Calculated properties

Within HSE06-D3(BJ)//r2SCAN+rVV10 with a ωB97M-V cluster correction, the etch step (*Si)3SiBr + H2O(g) → (*Si)2SiBr(OH) + *SiH (H2O breaking the Si-Si back bond) on Si(111) surface with each topmost Si atom bonded to one Br atom (1.15 nm² cell) (remark: not checked against measurements) is found to have an adsorption energy before reaction (negative if bound) of -0.14 eV.
The etch step (*O)3Si(CH3) + HCl(g) → (*O)2SiCl(CH3) + *OH (HCl breaking the Si-O back bond) on low-cristobalite SiO2(101) with 4.9 Si–CH3 per square nanometre (1.63 nm² cell) was studied in HSE06-D3(BJ)//r2SCAN+rVV10 with a ωB97M-V cluster correction (remark: not checked against measurements), where its adsorption energy before reaction (negative if bound) equals -0.33 eV and its reaction energy (from the separated reactants to the product) equals 0.69 eV.
The etch step (*Ge)SiHCl2 + HF(g) → *GeH + SiHCl2F(g) (HF breaking the last Si-Ge back bond) on Ge(111) surface with each topmost Ge atom bonded to one H atom (1.25 nm² cell) was studied in r2SCAN+rVV10 (remark: not checked against measurements), where its adsorption energy before reaction (negative if bound) equals -0.23 eV, its reaction energy (from the separated reactants to the separated products) equals -0.98 eV, its reaction energy (from the separated reactants to the adsorbed products, before desorption) equals -1.20 eV and its desorption energy of the gaseous product equals 0.23 eV.
Within rev-vdW-DF2//r2SCAN+rVV10, the reaction O-SiH(NMe2)2* + H2O → O-SiH(NMe2)(OH)* + HNMe2 (co-reactant's ligand exchange; following O-H* + SiH(NMe2)3 → O-SiH(NMe2)2* + HNMe2; the grafted Si is bonded to one O of the surface) on (0001) surface of α-Al2O3, hydroxylated with 15.3 bridging OH per nm² (1.37 nm² cell) (remark: not checked against measurements) is found to have an adsorption energy before reaction (negative if bound) of -0.66 eV, a reaction energy (from the separated reactants to the separated products) of -0.63 eV, a reaction energy (from the separated reactants to the adsorbed products, before desorption) of -1.26 eV and a desorption energy of the gaseous product of 0.63 eV.